With HSE06 hybrid DFT, we obtain for Hf2Pd2LiAg [Amm2] an enthalpy of formation of -0.49 eV atom⁻¹.